First-principles data

With PET-OMAD-S (machine-learned potential), we obtain for LiCdSn [P63/mmc] an E_form of -0.2 eV atom⁻¹.
With SevenNet-l3i5 (machine-learned potential), we obtain for KZn2Ga2 [P4/nmm] an E_form of -0.1 eV atom⁻¹.